compound; space group; case; theory; softest optical mode frequency at q = 0 (negative if unstable) [cm-1]
GeS (germanium monosulfide); R3m; -; GGA-PBEsol; 79.47
InSe (indium monoselenide); -; two-dimensional structure; GGA-PBEsol; 65.88
TiW; Cmmm; -3% uniaxial strain along [010]; GGA-PBE; 148.2
MgZr2As3Cl; P4/mmm; -; MACE-MPA-0 (machine-learned potential); 17.61